Simulation summary

- gaseous TiCl3(Me-amd), name: trichloro(N,N'-dimethylacetamidinato)titanium: ωB97M-V//ωB97X-D3(BJ) N 2p share of the orbital emptied by vertical ionization 77 %, H 1s share of the orbital emptied by vertical ionization 9 %, Cl 3p share of the orbital emptied by vertical ionization 6 %, root-mean-square radius of the orbital emptied by vertical ionization 1.9 Å
- gaseous SiCl3(iPr-amd), name: trichloro(N,N'-diisopropylacetamidinato)silane: ωB97M-V//ωB97X-D3(BJ) N 2p share of the orbital emptied by vertical ionization 80 %, C 2p share of the orbital emptied by vertical ionization 10 %, root-mean-square radius of the orbital emptied by vertical ionization 1.9 Å
- gaseous S(NMe2)2, name: bis(dimethylamido)sulfur: ωB97M-V//ωB97X-D3(BJ) N 2p share of the orbital emptied by vertical ionization 77 %, H 1s share of the orbital emptied by vertical ionization 18 %, root-mean-square radius of the orbital emptied by vertical ionization 2.0 Å
- gaseous La(NEtMe)2(OH), name: bis(ethylmethylamido)(hydroxo)lanthanum: ωB97M-V//ωB97X-D3(BJ) N 2p share of the orbital emptied by vertical ionization 71 %, H 1s share of the orbital emptied by vertical ionization 18 %, La 5d share of the orbital emptied by vertical ionization 6 %, root-mean-square radius of the orbital emptied by vertical ionization 1.6 Å